Simulation summary

MgZn3Se4 in P-43m, No. 215 by r2SCAN -> specific heat at constant volume at 298 K 0.350 J g⁻¹ K⁻¹
In(TeO3)Cl in P21/c, No. 14 by r²SCAN+rVV10 -> specific heat at constant volume at 298 K 0.374 J g⁻¹ K⁻¹
BaV4O9 in P2/c, No. 13 by r²SCAN+U -> specific heat at constant volume at 298 K 0.533 J g⁻¹ K⁻¹
RbKAgF6 in Cm, No. 8 by r2SCAN -> specific heat at constant volume at 298 K 0.576 J g⁻¹ K⁻¹
NiTeO4 in Imma, No. 74 by r²SCAN+U -> specific heat at constant volume at 298 K 0.439 J g⁻¹ K⁻¹
ZnSn2F6 in P21/c, No. 14 by r2SCAN -> specific heat at constant volume at 298 K 0.478 J g⁻¹ K⁻¹
SnGeS3 in P21/c, No. 14 by r²SCAN+rVV10 -> specific heat at constant volume at 298 K 0.393 J g⁻¹ K⁻¹
double perovskite tricalcium tellurate by r2SCAN -> specific heat at constant volume at 298 K 0.562 J g⁻¹ K⁻¹